compound & symmetry & system & theory & volume per atom [Å^3/atom] \\
\hline
titanium orthosilicate (TiSiO4) & #65 & (001) in-plane biaxial strain of +0.75% & PBEsol & 9 \\
NbW3S7Se & P3m1 & -0.8% uniaxial strain along [11-20] & r²SCAN+D3(BJ) & 18 \\